{"formula": "ZrTe₅ (zirconium pentatelluride)", "sg": "Cmcm, #63", "case": "scheme: MBD-FI, parts: layers", "xc": "HSE06+TS", "E_exf (HSE06+TS) [meV Å⁻²]": 18.7}